First-principles data

Compound	Functional	Remark	Result
zinc fluoride (100) covered by rhodium(001)	r2SCAN+rVV10	this method failed a lab check: a work of adhesion's change between two substrates	work of separation 0.860 J/m^2; min(W_sep, 2γ_metal) 0.861 J/m^2; Young–Dupré contact angle 136 degrees
tetragonal zirconia-type zirconia(101) covered by titanium aluminide (101)	r2SCAN+rVV10	-	interfacial spacing d 1.20 Å
YZn(110) grown on Bi₂Se₃O₁₀(110)	r2SCAN+rVV10	-	minimum atom–atom distance between film and substrate 1.97 Å; interface dipole potential -0.0532 eV
Fm-3m NbC(100) on Fm-3m Ir2P(100)	r2SCAN+rVV10	-	work of separation 3.80 J/m^2; minimum atom–atom distance between film and substrate 2.17 Å; work function difference (NbC minus Ir₂P) -1.47 eV